Simulation summary

According to r2SCAN, Pt4Te3Se5 (Pm) (remark: doubtful: it includes the strain energy of another functional's geometry) has an enthalpy of mixing ΔH_mix from the Pnma end members PtTe2 and PtSe2 of 0.222 meV per atom.